Calculated properties

r²SCAN gives C40 TaSi2 [P6222] a formation enthalpy of -0.5 eV per atom. As measured, it has a formation enthalpy of -28 kcal/mol (C40). r2SCAN+rVV10 gives K2PdSe2 [C2/m] a formation enthalpy of -1.0 eV per atom.